We ran r2SCAN on V3Ni10Ga in C2/m and found that its shear modulus G is 94 GPa and its Young's modulus (Y) is 248 GPa.

We ran r2SCAN on FeNbSn in P-62m and found that its shear modulus G is 61 GPa and its Young's modulus (Y) is 160 GPa.